r2SCAN run on Hf2Be2Tl in Cmmm finished: maximum ρλ over the transport axes = 28.7 ×10⁻¹⁶ Ω m²
r2SCAN run on CaHfTiIr2 in I-4m2 finished: maximum ρλ over the transport axes = 19.5 ×10⁻¹⁶ Ω m²
r2SCAN run on CaMnGa4 in Pmma finished: maximum ρλ over the transport axes = 31.4 ×10⁻¹⁶ Ω m²
r2SCAN run on V6CN3 in R3 finished: maximum ρλ over the transport axes = 16.4 ×10⁻¹⁶ Ω m²